Simulation summary

| formula | system | theory | d_min(Cu–Cu) [Å] | max. Cu-Cu bond distance [Å] | d(Cu–Al_ads) [Å] |
|---|---|---|---|---|---|
| bare Cu(111) | surface Cu atom (bonded to 9 Cu, and to Al of the adsorbate; level with the adsorbate-free surface's top heavy atom; one of 2 alike) beside intact adsorbed AlMe2F, coverage 1.14 per nm² | r²SCAN+rVV10 | 2.50 | 2.55 | 2.68 |